{"compound": "Ti6SnSb2", "space_group": "P-62m, hexagonal", "method": "PBEsol", "calculated band gap [eV]": 0.00}
{"compound": "MgCd2S3", "space_group": "P-3m1, trigonal", "system": "(0001) biaxial strain, ε = -0.5%", "method": "WC", "calculated band gap [eV]": 0.75}
{"compound": "Pt6CdAg3", "space_group": "Pm, monoclinic", "system": "(010) biaxial strain, ε = +1.5%", "method": "r²SCAN+SOC", "calculated band gap [eV]": 0.00}
{"compound": "ordered Ga0.8Al0.2Sb", "space_group": "R3m, rhombohedral", "method": "DD-r²SCANH", "calculated band gap [eV]": 0.82, "experimental value": "Ga0.8Al0.2Sb (alloy, F-43m): band gap 0.94 eV (300 K, cast ingot, p-type 8.6e17 to 2.8e18 cm-3, optical)"}
{"compound": "CuBi2CrO6", "space_group": "C2/m", "method": "HSE06", "remark": "doubtful", "calculated band gap [eV]": 1.09}
{"compound": "LaTaO4", "space_group": "Cmc21, orthorhombic", "system": "(100) biaxial strain, ε = -3%", "method": "HSE06", "calculated band gap [eV]": 4.72}
{"compound": "PtTe5", "space_group": "P2/m, monoclinic", "system": "shear strain of +2.25% between the [010] and [100] directions", "method": "HSEsol", "calculated band gap [eV]": 0.00}
{"compound": "Mg2CdZn2S5", "space_group": "I-4m2", "system": "+3% biaxial strain in the (001) plane, other dimensions held", "method": "HSE06", "calculated band gap [eV]": 3.13}